First-principles data

orthorhombic NiSi(001)/tetragonal TiGa3(112) interface by r2SCAN+rVV10 => work of separation 2.71 J/m², shortest distance across 2.41 Å, contact potential 0.36 eV
orthorhombic CsCuO(110)/hexagonal CuAlO2(11-20) interface by r2SCAN+rVV10 => work of separation 0.33 J/m², shortest distance across 3.01 Å, interface dipole -0.85 eV
cubic LaSn3(100)/C49 ZrSi2(010) interface by r2SCAN+rVV10 => work of separation 2.18 J/m², shortest distance across 2.76 Å, contact potential 0.20 eV
rhombohedral La4Ti3O12(0001)/monoclinic Ta2O5(100) interface by r2SCAN+rVV10 => work of separation 1.17 J/m², shortest distance across 2.04 Å, interface dipole -2.35 eV